Calculated properties

formula  method  result
Σ = 3 (111) boundary in molybdenum with oxygen occupying interstice 3 (2-fold cell)  PET-MAD (a learned potential)  segregation energy per defect -1.74 eV; excess volume 0.405 Å
Ga migrating via a Si⁴⁺-O-Si⁴⁺ linkage (across linkage 47, Si-O-Si 167°) in an amorphous SiO2 network with one oxygen atom missing  r²SCAN (CP2K, relaxed)  formation energy relative to the atom in crystalline Si 3.18 eV; energy change in the hop -0.510 eV
B hopping along Si²⁺-N(for O)-Si⁴⁺ at a Si(001)/SiO2 interface, model B (across 29: Si-O-Si 160°)  PET-MAD (a learned potential)  energy change in the hop 0.358 eV; migration barrier 1.28 eV
As for Si in plane 4 (site 1, with 4 Si as neighbours) at a contact of amorphous Zr0.50Si0.50 on Si, sample 1  r²SCAN (VASP, relaxed, k points: 4)  segregation energy from the bulk -0.545 eV; shift of the electron barrier -0.814 eV; volume added by the dopant 0.918 Å³
Ru (10-12) GB with C and S co-segregated to interstice 3 and the compressed substitutional site respectively  r²SCAN  segregation energy per defect -0.978 eV; boundary energy -0.823 J/m²; excess volume 0.988 Å; specific resistance 0.7607 fΩ m²
Cl-doped Rh Σ5(210) grain boundary (substitution at the loose site)  LDA (SIESTA, on a learned potential's structure, single-ζ)  specific resistance 0.6341 fΩ m²
F migration in charge state -1 along Si³⁺-O-Si⁴⁺ at the Si(111)/SiO2 interface under -2.4% strain (model A, across site 22, Si-O-Si angle 141°)  HSE06  formation energy relative to the atom in crystalline Si and a host with the same charge -3.04 eV; energy change in the hop 0.790 eV; migration barrier 2.66 eV
Si hopping along Si⁰-Si³⁺-O at a Si(111)/SiO2 interface, model A (entry 10: Si-Si 2.34 Å, Si-O-Si 131°) at +6.0% strain  PET-MAD (a learned potential)  formation energy relative to the atom in crystalline Si 1.66 eV; energy change in the hop 1.86 eV
Ru Σ7(0001) twist grain boundary with C at interstitial site 1  LDA (SIESTA, on a learned potential's structure, single-ζ)  specific resistance 0.5693 fΩ m²
the insertion of Al(CH3) into H3Si-OH  HSE06 (Psi4)  binding energy of the complex 21.41 kJ/mol; insertion barrier -4.21 kJ/mol; reaction energy -175.56 kJ/mol
Σ5(210) Ir grain boundary with H at interstitial sites 1 and 2 (2-fold supercell)  PET-MAD (a learned potential)  segregation energy per defect -0.706 eV; excess volume 0.474 Å
selenium incorporated in place of silicon in amorphous Ti0.50(Si,Ge)0.50 contacting the Si0.5Ge0.5 substrate (site 3, adjacent to 3 Ti and 2 Ge, wide sample 1)  PET-MAD (a learned potential, unrelaxed)  segregation energy from the bulk -2.76 eV
oxygen on the Ir(111)-supported Pt monolayer following 1000 L O2 exposure at 250 K  r²SCAN (VASP)  adsorption energy of the last O atoms -0.727 eV; mean O adsorption energy -0.66 eV
Σ3(111) grain boundary in Mo with C at interstitial site 1 and O at interstitial site 3  PET-MAD (a learned potential)  segregation energy per defect -1.48 eV; boundary energy -0.956 J/m²; excess volume 0.957 Å
second variant of the (10-14) grain boundary in ruthenium with the atom at its most crowded site removed  LDA (CP2K, on a learned potential's structure, transmission mesh ang: 220)  specific resistance 0.6254 fΩ m²
Si/amorphous Pt0.50Si0.50 interface (sample 1) with C in place of Si at site 3 of layer 1 (neighboring atoms: 1 Pt and 3 Si)  a tunnelling model on r²SCAN (VASP, relaxed)  log10 of the contact resistivity in Ω cm² -8.66